* BOC(CH3)(CHC(CH3)(O))(a) fragmentation to acac(a) + B(a) on (321)-oriented molybdenum, acac: acetylacetonate: rev-vdW-DF2 (remark: this method missed its lab check) activation barrier from the adsorbed reactant 0.57 eV
* the reaction RuH(PF2)(PF3)2* → Ru(PF2)(PF3)2* + H* on Ru(0001): rev-vdW-DF2 (remark: this method missed its lab check) activation barrier from the adsorbed reactant 0.24 eV